With DFT (PBEsol), we obtain for the (101̄0) surface of scandium ruthenium phosphide (Sc₆RuP₂) in P6̄2m (12.4 Å thick film) a work function of 2.94 eV. With r2SCAN meta-GGA, we obtain for Sr₄LiAg₃Te₄F₄ in I4̄2m an energy of mixing from SrLiTeF and SrAgTeF in the P4/nmm structure of -2.695 meV/atom. With HSEsol, we obtain for the (001) surface of Ba₂GeO₄ (barium orthogermanate) in I4/mmm (19.4 Å thick film) a theoretical band gap of 3.32 eV. With DFT (PBEsol), we obtain for Al_In (site 1 of 3) in In₃GaP₂Sb₂ in Pm (1 of 12 replaced) a density of states within about 0.4 eV of the Fermi level of 0.122 states/eV per atom. With DFT (PBEsol), we obtain for the (001) surface of Au-Ag-Zn compound Au₃Ag₂Zn₂ in C2/m (18.9 Å thick film) a surface energy of 1.39 J/m². Calculations on neutral V_Ba (7-fold site) in barium bismuth iodide (Ba₄BiI₅) in Immm (pure-element reservoirs, 30-atom supercell) with DFT (PBEsol) yield a formation energy of 4.23 eV. Calculations on neutral Hᵢ in Mg₃Y₂Si₃N₈ in Pm (32 atoms/cell) with r2SCAN meta-GGA yield a largest shift of a host atom of 0.185 Å. Calculations on neutral As_Se (site 2 of 3) in Y₆AsSe₅ in C2/m (pure-element reservoirs, 36-atom supercell) with r2SCAN meta-GGA yield a formation energy of 0.08 eV. With HSE06 hybrid DFT, we obtain for AgAlS2O8 in C2/m a theoretical band gap of 5.52 eV. Calculations on neutral V_Mg in Mg-Pt-Ga compound Mg₂Pt₉Ga in P4/mmm (24 atoms/cell) with r2SCAN meta-GGA yield a density of states within about 0.4 eV of the Fermi level of 0.741 states/eV per atom. With HSE06 hybrid DFT, we obtain for the (110) surface of La2PdAs in Cmcm (8.1 Å film) a work function of 2.34 eV. Calculations on Si₂Ge₃C₃ in Cm with HSE06 hybrid DFT (remark: doubtful: it includes the strain energy of another functional's geometry) yield an energy of mixing from Si5C3 and Ge5C3 in the I-42m structure of 47.61 meV/atom. With r2SCAN+rVV10, we obtain for the CrB-type YGe (100) surface in Cmcm (10.6 Å thick film) a work function of 3.88 eV. With DFT (PBEsol), we obtain for the Mg-Ru compound Mg₃Ru in I4/mmm a formation energy of 0.08 eV per atom. With SevenNet-0 (machine-learned potential), we obtain for the Ba-Sr compound Ba₅Sr₂ in R3̄m an elastic constant C11 of 33.04 GPa, an elastic constant C12 of 15.72 GPa, an elastic constant C13 of 9.04 GPa, an elastic constant C33 of 39.32 GPa and an elastic constant C44 of 3.05 GPa. Calculations on the (001) surface of ScGe₂ (scandium digermanide) in Cmcm (5.7 Å thick film) with r2SCAN meta-GGA yield a mean distance to the nearest neighbour of 2.609 Å, a distance between the film's outermost nuclei of 4.154 Å and a shortest distance between two atoms of 2.429 Å.